First-principles data

Si(100)-(2×1) with OH- and H-capped dimer ends, the OH ends all on one side of the row, recoil ejection of Si from the surface, Si kicked along the outward surface normal with 14.11 eV, bonded by 4 Si-Si bonds, 3.26 Å beneath the topmost atom, 1.18 nm² supercell, T = 0 K, single trajectory by r²SCAN molecular dynamics -> potential energy change at 53.76 fs 8.08 eV, potential energy change at 65.36 fs 8.90 eV, potential energy change at 77.36 fs 9.84 eV, potential energy change at 90.86 fs 9.73 eV, potential energy change at 105.86 fs 10.10 eV, potential energy change at 120.86 fs 10.44 eV
monoclinic HfO2(-111) after fluorination to a coverage of 18.3 F/nm², one impact of a neutral 25 eV F atom, incident along the surface normal, aim point 0.1 Å from the topmost Hf, trajectory 0.54 Å from F (1.8 Å above the top) and 0.10 Å from a top Hf, T = 0 K, depth measured down from the topmost host atom (negative above) by r²SCAN molecular dynamics (remark: one trajectory, not a mean) -> potential energy change at 25.7 fs 2.99 eV, potential energy change at 33.2 fs 9.98 eV, potential energy change at 56.8 fs 11.02 eV, potential energy change at 114.6 fs 11.24 eV, potential energy change at 142.3 fs 9.89 eV, potential energy change at 225.9 fs 9.63 eV
unterminated amorphous InGaZnO4, recoil ejection of Zn from the surface, 1.16 nm² slab at 0 K, Zn launched at 11.84 eV along the outward normal from 1.55 Å below the top atom, 3 bonds to substrate O, single run by r²SCAN molecular dynamics (remark: a learned potential made the glass) -> potential energy change at 8.98 fs 0.61 eV, potential energy change at 18.62 fs 1.83 eV, potential energy change at 27.28 fs 3.09 eV, potential energy change at 38.97 fs 4.80 eV, potential energy change at 52.67 fs 6.52 eV, potential energy change at 68.83 fs 7.38 eV